Simulation summary

Task: estimate the r2SCAN molecular dynamics result for the recoil ejection of OH from the surface of rearranged amorphous InGaZnO₄ with OH (5.342 eV of recoil energy imparted along the outward normal to the entire OH moiety, attached via 2 O–Zn bonds with its O lying 0.61 Å beneath the topmost atom, 1.16 nm² simulation cell, 0 K, single run) (remark: a learned potential made the glass).
Answer: Δz of OH at 7.12 fs 0.54 angstrom, Δz of OH at 15.27 fs 1.06 angstrom, Δz of OH at 24.27 fs 1.52 angstrom, Δz of OH at 37.77 fs 2.05 angstrom, Δz of OH at 52.77 fs 2.52 angstrom and Δz of OH at 72.27 fs 3.03 angstrom